C4H12P10S8 (space group P-1), under 2 GPa by rVV10 => electron effective mass 1.09 m₀